Within DFT-PBEsol, the band of the Si-O stretch of OH bonded to Si (mixed with the motion of the slab's own bonds; the higher in wavenumber of 2 such; one mode per cell) at the reacting site after the step O-SiH2I* + H2O → O-SiH2(OH)* + HI (earlier: SiH2I2 binds at O-H and loses I as HI) on Q³ α-cristobalite SiO2(101) surface (4.9 SiOH nm⁻²) (cell area 1.6 nm²) (remark: such values missed their lab check in r2SCAN+rVV10; the product may have lower forms) is found to have a harmonic wavenumber of 939 cm-1. SiFCH3* → CH3* + SiF* on hex. MoSi2(10-11) (Si-term.) was studied in RPBE//rev-vdW-DF2, where its activation barrier from the adsorbed reactant equals 1.20 eV.